NaInTe2 [I-42d] by r²SCAN+rVV10 => magnetic moment 0.00 μB/atom
BaLa27As26 [Pm-3m] by r²SCAN+rVV10 => calculated band gap 0.00 eV
LiVMoO6 [C2/m] by r²SCAN+rVV10 => shear modulus 32 GPa, Young's modulus 81 GPa
LaPt3P [P4/nmm], (2 0 1) face by learned potential, on a structure that it relaxed and DFT didn't => adsorption energy of O by a learned potential, on a structure that it relaxed and DFT didn't 0.25 eV
TiWN2 [P63/mmc] by r2SCAN => formation energy -0.97 eV/atom
KCuHfTe3 [Cmcm] by r²SCAN+rVV10 => bulk modulus 32 GPa
Ti2Ag3C [P-3m1] by r2SCAN => volume 15.3 Å³/atom
KNaLa16Ge8Te9 [P3m1] by r2SCAN => formation energy -1.44 eV/atom
K2Se [Pnma], As on Se's site by r²SCAN, against HSE06's band edges => defect's donor level, below the conduction-band bottom 2.00 eV, defect's acceptor level, above the valence-band top 1.90 eV, defect's deepest level, from the nearer band edge 0.98 eV, peak energy of the acceptor's emission 1.37 eV, defect's classical barrier to capture 0.88 eV
CsHfZrTi4GaSi9Te2 [Pm] by r²SCAN+rVV10 => magnetic moment 0.00 μB/atom
Na2Ti6O11 [C2/m] by r2SCAN => bulk modulus 124 GPa
RaMgF4 [Cmcm], (1 0 0) face by r²SCAN+rVV10 => surface energy 0.65 J/m2
CaNdAlO4 [Cmmm] by HSE06 (remark: without spin-orbit coupling) => least vertical distance from the electrons' band to the next, near its edge, in HSE06, up to 5 eV 1.63 eV
LiPr2SbO6 [P21/c], (0 1 1) face, alternative termination by r2SCAN (remark: perhaps lowered by a distortion) => surface energy 1.31 J/m2
GeIrO4 [P2/m] by r2SCAN => volume 11.7 Å³/atom
MgC2 [P42/mnm] by r2SCAN => density 2.10 g/cm³, cohesive energy 5.34 eV/atom [lab value: density = 2.073 g/cm³ (X-ray)]